## Zr2VRu3Si3 [Amm2], -1.5% uniaxial strain along [100]
PET-OMat-S (machine-learned potential) results
strain energy: 1.781 meV/atom
uniaxial tensile stress (negative in compression): -2.475 GPa

## monoclinic HfZrSe4 [C2/m, monoclinic], uniaxial strain ε = -2% along [100]
PBE+D3(BJ) results
strain energy: 1.377 meV/atom
uniaxial tensile stress (negative in compression): -0.905 GPa